| Compound | Theory | Remark | Result |
|---|---|---|---|
| Ta(110)/YF3(001) stack | r2SCAN+rVV10 | this method failed a lab check: a work of adhesion's change between two substrates | ideal work of separation (W_sep) 1.12 J m-2; work of adhesion (limited to the metal's work of cohesion) 1.12 J m-2; Young's contact angle 128 degrees |
| film of trigonal MgBr2(0001) on trigonal AgScSe2(0001), coincidence cell 2 | r2SCAN+rVV10 | - | separation work 0.378 J m-2; shortest nearest-neighbour distance across the interface 3.05 Å; interface dipole (ID) -0.573 eV |
| W(110) on Nb-ended Nb2AlC(0001) (211 MAX structure) | r2SCAN+rVV10 | - | ideal work of separation (W_sep) 5.79 J m-2; work of adhesion (limited to the metal's work of cohesion) 5.79 J m-2; Young's contact angle 61.3 degrees; interfacial spacing d 2.43 Å |
| film of α-Ga(001) on cubic ZnS(110) | r2SCAN+rVV10 | this method failed a lab check: work of separation | separation work 0.590 J m-2 |
| film of CsCl-type TbZn(111) on rhombohedral Bi(0001) | r2SCAN+rVV10 | - | separation work 1.85 J m-2; shortest nearest-neighbour distance across the interface 3.03 Å; V_CPD -1.37 eV |
| film of hexagonal PbI2(0001) [4H polytype] on monoclinic As2Te3(001) | r2SCAN+rVV10 | - | separation work 0.216 J m-2; shortest nearest-neighbour distance across the interface 3.66 Å; interface dipole (ID) -0.114 eV |
| film of δ-NbN(100) on cubic VN(100) | r2SCAN+rVV10 | - | separation work 1.85 J m-2; shortest nearest-neighbour distance across the interface 2.11 Å; V_CPD -0.800 eV |
| film of WC-type ZrTe(10-10) on tetragonal CdSiAs2(101) | r2SCAN+rVV10 | this method failed a lab check: work of separation | separation work 0.197 J m-2 |